Crystal; Space group; Functional; Real part ε_1 of the complex permittivity for 633 nm light; Imaginary part of the dielectric constant at a wavelength of 633 nm
Bi2SbTe; R-3m; r2SCAN+rVV10; -36; 15
orthorhombic Rh5Nb2Ta; Pbam; DFT-r2SCAN; 2.2; 31